Task: estimate the PET-OMat-S (machine-learned potential) result for CaLaRuNi (Amm2, #38).
Answer: shear modulus (Hill average) 19.15 GPa, Young's modulus (Hill average) 50.64 GPa, Poisson's ratio (Hill average) 0.322, longitudinal speed of sound in a polycrystal 3.494 km/s, transverse speed of sound in a polycrystal 1.788 km/s and elastic Debye temperature 208.3 K

Q: What does vdW-DF3-opt1 give for ordered Ba0.5Ca0.5As (P-6m2, #187)?
A: The shear modulus (Hill average) is 24.09 GPa, the Young's modulus (Hill average) is 61.08 GPa, the elastic constant C11 is 73.05 GPa, the elastic constant C12 is 35.14 GPa, the elastic constant C13 is 25.57 GPa and the elastic constant C33 is 76.61 GPa.

Q: What does SevenNet-0 (machine-learned potential) give for Hf2V2CN3 (P4/mmm, #123)?
A: The shear modulus (Hill average) is 86.19 GPa, the Young's modulus (Hill average) is 236.9 GPa, the elastic constant C11 is 452.3 GPa, the elastic constant C12 is 281.9 GPa, the elastic constant C13 is 189.1 GPa and the elastic constant C33 is 604.5 GPa.

Task: estimate the PBEsol result for half-Heusler LiAlSn.
Answer: shear modulus (Hill average) 32.90 GPa, Young's modulus (Hill average) 80.25 GPa, elastic constant C11 81.00 GPa, elastic constant C12 31.02 GPa, elastic constant C44 39.55 GPa and Poisson's ratio (Hill average) 0.220

Task: estimate the PET-OMAD-S (machine-learned potential) result for RuRh7 (Fm-3m, #225).
Answer: shear modulus (Hill average) 182.5 GPa, Young's modulus (Hill average) 450.3 GPa, elastic constant C11 484.2 GPa, elastic constant C12 180.2 GPa, elastic constant C44 206.3 GPa and Poisson's ratio (Hill average) 0.233

Q: What does SevenNet-0 (machine-learned potential) give for LuSnSbO6 (P312, #149)?
A: The shear modulus (Hill average) is 65.53 GPa, the Young's modulus (Hill average) is 169.5 GPa, the elastic constant C11 is 262.5 GPa, the elastic constant C12 is 126.2 GPa, the elastic constant C13 is 91.90 GPa and the elastic constant C33 is 150.1 GPa.

Task: estimate the rVV10 result for Bi2Sb2SSeTe4 (Cm, #8).
Answer: shear modulus (Hill average) 20.44 GPa, Young's modulus (Hill average) 51.68 GPa, highest zone-centre vibration of the computed cell 194.2 cm⁻¹, energy of mixing from Sb4SSeTe4 and Bi4SSeTe4 in the Cm structure -1.472 meV/atom and Poisson's ratio (Hill average) 0.264

Task: estimate the MACE-MPA-0 (machine-learned potential) result for ScZr3Sn2 (P-4m2).
Answer: shear modulus (Hill average) 33.06 GPa, Young's modulus (Hill average) 87.72 GPa, elastic constant C11 100.9 GPa, elastic constant C12 82.83 GPa, elastic constant C13 61.69 GPa and elastic constant C33 146.8 GPa

Task: estimate the PET-OMat-S (machine-learned potential) result for Cs2ZnCl4 (I4/mmm, #139).
Answer: shear modulus (Hill average) 6.59 GPa, Young's modulus (Hill average) 17.10 GPa, elastic constant C11 23.84 GPa, elastic constant C12 6.39 GPa, elastic constant C13 9.93 GPa and elastic constant C33 28.05 GPa

Task: estimate the MACE-MPA-0 (machine-learned potential) result for Sc3HfAl8 (P3m1, #156).
Answer: shear modulus (Hill average) 71.46 GPa, Young's modulus (Hill average) 175.4 GPa, elastic constant C11 207.4 GPa, elastic constant C12 54.35 GPa, elastic constant C13 63.28 GPa and elastic constant C33 189.6 GPa

Task: estimate the PET-MAD-S 1.6+D3(BJ) (machine-learned potential) result for PdPbF6 (R-3).
Answer: shear modulus (Hill average) 9.20 GPa, Young's modulus (Hill average) 24.89 GPa, elastic constant C11 43.32 GPa, elastic constant C12 21.50 GPa, elastic constant C13 20.76 GPa and elastic constant C33 40.21 GPa

Task: estimate the MACE-MPA-0 (machine-learned potential) result for Mg4ZnS2Te3 (Imm2, #44).
Answer: shear modulus (Hill average) 17.29 GPa, Young's modulus (Hill average) 45.75 GPa, highest zone-centre vibration of the computed cell 332.3 cm⁻¹, Poisson's ratio (Hill average) 0.323, longitudinal speed of sound in a polycrystal 4.343 km/s and transverse speed of sound in a polycrystal 2.221 km/s

Q: What does LDA give for CdInPTe (R3m, #160)?
A: The shear modulus (Hill average) is 21.79 GPa, the Young's modulus (Hill average) is 57.96 GPa, the elastic constant C11 is 88.99 GPa, the elastic constant C12 is 39.66 GPa, the elastic constant C13 is 37.35 GPa and the elastic constant C33 is 105.2 GPa.

Q: What does PET-MAD-S 1.6 (machine-learned potential) give for NaCdP (F-43m)?
A: The shear modulus (Hill average) is 30.93 GPa, the Young's modulus (Hill average) is 76.51 GPa, the elastic constant C11 is 94.94 GPa, the elastic constant C12 is 25.20 GPa, the elastic constant C44 is 28.56 GPa and the Poisson's ratio (Hill average) is 0.237.

Task: estimate the MACE-MPA-0 (machine-learned potential) result for Zn3Ge3P3Sb2As (Cm, #8).
Answer: shear modulus (Hill average) 23.77 GPa, Young's modulus (Hill average) 61.88 GPa, highest zone-centre vibration of the computed cell 337.3 cm⁻¹, energy of mixing from ZnGePAs and ZnGePSb in the R3m structure -0.947 meV/atom, Poisson's ratio (Hill average) 0.302 and longitudinal speed of sound in a polycrystal 4.190 km/s

Task: estimate the LDA result for As2SSe2 (R-3m, #166).
Answer: shear modulus (Hill average) 31.33 GPa, Young's modulus (Hill average) 77.11 GPa, elastic constant C11 138.3 GPa, elastic constant C12 31.81 GPa and elastic constant C13 25.92 GPa

Q: What does PET-OMat-S (machine-learned potential) give for Nd2Ni2GeSi (P-6m2)?
A: The shear modulus (Hill average) is 31.11 GPa, the Young's modulus (Hill average) is 83.84 GPa, the elastic constant C11 is 142.7 GPa, the elastic constant C12 is 92.97 GPa, the elastic constant C13 is 64.85 GPa and the elastic constant C33 is 110.8 GPa.

Task: estimate the rVV10 result for ordered WSe1.5Te0.5 (P-6m2, #187).
Answer: shear modulus (Hill average) 32.70 GPa, Young's modulus (Hill average) 80.18 GPa, elastic constant C11 162.6 GPa, elastic constant C12 33.99 GPa and elastic constant C13 14.04 GPa

Q: What does MACE-MPA-0 (machine-learned potential) give for Al2In2NP2As (Pm, #6)?
A: The shear modulus (Hill average) is 31.58 GPa, the Young's modulus (Hill average) is 83.54 GPa, the highest zone-centre vibration of the computed cell is 593.9 cm⁻¹, the energy of mixing from Al4NP2As and In4NP2As in the Pm structure is -32.99 meV/atom, the Poisson's ratio (Hill average) is 0.323 and the Vickers hardness (empirical estimate) is 4.768 GPa.

Q: What does PET-OMat-S (machine-learned potential) give for Nb5Ni (P4/mmm, #123)?
A: The shear modulus (Hill average) is 22.68 GPa, the Young's modulus (Hill average) is 65.24 GPa, the elastic constant C11 is 219.4 GPa, the elastic constant C12 is 169.5 GPa, the elastic constant C13 is 141.3 GPa and the elastic constant C33 is 236.8 GPa.

Task: estimate the PBEsol result for Cs2Te5 (C2/m, #12).
Answer: shear modulus (Hill average) 8.78 GPa, Young's modulus (Hill average) 22.58 GPa, Poisson's ratio (Hill average) 0.286, longitudinal speed of sound in a polycrystal 2.343 km/s and transverse speed of sound in a polycrystal 1.283 km/s

Task: estimate the MACE-MPA-0 (machine-learned potential) result for In5GaAl2O12 (P1, #1).
Answer: shear modulus (Hill average) 68.71 GPa, Young's modulus (Hill average) 180.1 GPa, highest zone-centre vibration of the computed cell 653.8 cm⁻¹, energy of mixing from In3AlO6 and Ga3AlO6 in the R-3 structure 13.48 meV/atom, Poisson's ratio (Hill average) 0.310 and longitudinal speed of sound in a polycrystal 6.339 km/s

Task: estimate the MACE-MPA-0 (machine-learned potential) result for Yb2ScInO (P4/mmm, #123).
Answer: shear modulus (Hill average) 39.01 GPa, Young's modulus (Hill average) 95.71 GPa, elastic constant C11 102.0 GPa, elastic constant C12 23.46 GPa, elastic constant C13 45.98 GPa and elastic constant C33 91.42 GPa

Task: estimate the PBEsol result for Hg3Cd3SeTe5 (P3m1, #156).
Answer: shear modulus (Hill average) 13.22 GPa, Young's modulus (Hill average) 35.91 GPa, elastic constant C11 60.68 GPa, elastic constant C12 36.33 GPa, elastic constant C13 28.59 GPa and elastic constant C33 72.46 GPa

Task: estimate the PET-OMAD-S (machine-learned potential) result for Be2RuH6 (Fm-3m, #225).
Answer: shear modulus (Hill average) 45.33 GPa, Young's modulus (Hill average) 119.6 GPa, elastic constant C11 164.6 GPa, elastic constant C12 83.57 GPa, elastic constant C44 48.84 GPa and Poisson's ratio (Hill average) 0.320

Task: estimate the PET-OMAD-S (machine-learned potential) result for ordered Ga0.4Al0.6N (R3m, #160).
Answer: shear modulus (Hill average) 108.7 GPa, Young's modulus (Hill average) 273.7 GPa, elastic constant C11 365.0 GPa, elastic constant C12 117.0 GPa, elastic constant C13 85.88 GPa and elastic constant C33 396.4 GPa

Task: estimate the PET-OMAD-S+D3(BJ) (machine-learned potential) result for CdHg2Se2Te (Cmc21, #36).
Answer: shear modulus (Hill average) 11.91 GPa, Young's modulus (Hill average) 33.11 GPa, Poisson's ratio (Hill average) 0.391, longitudinal speed of sound in a polycrystal 2.968 km/s, transverse speed of sound in a polycrystal 1.258 km/s and elastic Debye temperature 137.2 K

Q: What does MACE-MPA-0 (machine-learned potential) give for Y2MnV3Al4C2 (Fmmm, #69) (remark: not the ground state)?
A: The shear modulus (Hill average) is 73.88 GPa, the Young's modulus (Hill average) is 187.1 GPa, the Poisson's ratio (Hill average) is 0.266, the longitudinal speed of sound in a polycrystal is 7.079 km/s, the transverse speed of sound in a polycrystal is 3.996 km/s and the elastic Debye temperature is 531.0 K.

Q: What does PBEsol give for ZnHg2TeSSe (P21, #4)?
A: The shear modulus (Hill average) is 17.74 GPa, the Young's modulus (Hill average) is 47.94 GPa, the Poisson's ratio (Hill average) is 0.351, the longitudinal speed of sound in a polycrystal is 3.271 km/s, the transverse speed of sound in a polycrystal is 1.565 km/s and the elastic Debye temperature is 174.8 K.

Task: estimate the PET-MAD-S 1.6 (machine-learned potential) result for Ag4Ti2SeSTe4 (Cm, #8).
Answer: shear modulus (Hill average) 7.88 GPa, Young's modulus (Hill average) 22.37 GPa, highest zone-centre vibration of the computed cell 352.8 cm⁻¹, Poisson's ratio (Hill average) 0.419, longitudinal speed of sound in a polycrystal 3.202 km/s and transverse speed of sound in a polycrystal 1.196 km/s

Task: estimate the rVV10 result for Pt2BrCl5I2 (Cm, #8).
Answer: shear modulus (Hill average) 10.18 GPa, Young's modulus (Hill average) 27.56 GPa, highest zone-centre vibration of the computed cell 303.5 cm⁻¹, energy of mixing from PtCl3I and PtBr3I in the C2/m structure -5.07 meV/atom and Poisson's ratio (Hill average) 0.354

Q: What does r2SCAN give for ZnNiO2 (Pmmm)?
A: The shear modulus (Hill average) is 89.33 GPa, the Young's modulus (Hill average) is 234.0 GPa, the highest zone-centre vibration of the computed cell is 549.7 cm⁻¹, the largest spin moment on one atom is 1.602 μB, the Poisson's ratio (Hill average) is 0.309 and the longitudinal speed of sound in a polycrystal is 6.840 km/s.